Simulation summary

crystal  case  theory  remark  log10 of the forward rate constant from the adsorbed state (s⁻¹) at 250 °C
amorphous Al₂O₃ with 7.2 OH/nm²  reaction O-H* + AlMe2(OiPr) → O-AlMe2* + iPrOH (AlMe2(OiPr) = isopropoxodimethylaluminium) at a full inhibitor layer of bis(dimethylamino)dimethylsilane (bound by SiMe2(NMe2)2 + H* → SiC4H12N* + C2H7N; 1.8 per nm²), in-plane cell area 1.11 nm², pressure of the gas 10 Pa  transition-state theory on HSE06-D3(BJ)//r2SCAN+rVV10  not checked against measurements; one patch of a glass that a learned potential made; the slab has a lower form; with estimated vibrations  0.1
bare ruthenium(0001)  reaction Ru(tmm)(CO)3 → Ru(tmm)(CO)2* + CO* (Ru(tmm)(CO)3 = tricarbonyl(trimethylenemethane)ruthenium) at a full inhibitor layer of butylphosphonic acid (bound by BuPO3H2 → PC4H10O3* + ½ H2; 5.7 per nm²), less one molecule per cell,, in-plane cell area 1.57 nm², pressure of the gas 10 Pa  transition-state theory on rev-vdW-DF2//r2SCAN+rVV10  not checked against measurements; from a constrained structure, not a true saddle; the inhibitors move aside, over an unknown barrier; the reference layer relaxed to a lower form; with estimated vibrations  -22.0
amorphous SiO₂ with 4.1 OH/nm²  reaction O-[C6H15Si]* + HfCl4 → O-HfCl3* + [C6H15Si]Cl at a full inhibitor layer of butyl(dimethylamino)dimethylsilane (bound by SiMe2(nBu)(NMe2) + H* → SiC6H15* + C2H7N; 2.1 per nm²), in-plane cell area 1.45 nm², pressure of the gas 10 Pa  transition-state theory on rev-vdW-DF2//r2SCAN+rVV10  not checked against measurements; one patch of a glass that a learned potential made; the slab has a lower form; with estimated vibrations  -6.7
amorphous HfO₂ with 6.7 OH/nm²  reaction Ru(tmm)(CO)3 → Ru(tmm)(CO)2* + CO (Ru(tmm)(CO)3 = tricarbonyl(trimethylenemethane)ruthenium) at a full inhibitor layer of acetylacetone (enol) (bound by Hacac + OH* → C5H7O2* + H2O; 3.3 per nm²), less one molecule per cell,, in-plane cell area 1.19 nm², pressure of the gas 10 Pa  transition-state theory on ωB97M-V//r2SCAN+rVV10  not checked against measurements; from a constrained structure, not a true saddle; one patch of a glass that a learned potential made; with estimated vibrations  -9.0
a-Si₃N₄ with 4.3 NH₂/nm² and 4.3 NH/nm²  reaction RuO4 → RuO4* (in which the surface's Si-N bond parts) at a full inhibitor layer of 1,2,4-triazole (bound by triazole + NH2* → C2H2N3* + NH3; 3.4 per nm²), in-plane cell area 1.16 nm², pressure of the gas 10 Pa  transition-state theory on optB88-vdW//r2SCAN+rVV10  not checked against measurements; a structure isn't fully relaxed; from a constrained structure, not a true saddle; its edge-sharing tetrahedra may be unusually reactive; one patch of a glass that a learned potential made; the slab has a lower form; with estimated vibrations  -20.8
bare tungsten(110)  reaction [CH2O]* + Hf(NMe2)4 → NMe2* + [CH2O]Hf(NMe2)3* (Hf(NMe2)4 = tetrakis(dimethylamido)hafnium) at a full inhibitor layer of trimethoxy(propyl)silane (bound by Si(nPr)(OMe)3 → SiC5H13O2* + CH2O* + ½ H2; 2.0 per nm²), in-plane cell area 1.48 nm², pressure of the gas 10 Pa  transition-state theory on rev-vdW-DF2//r2SCAN+rVV10  not checked against measurements; an unconfirmed saddle; with estimated vibrations  -12.7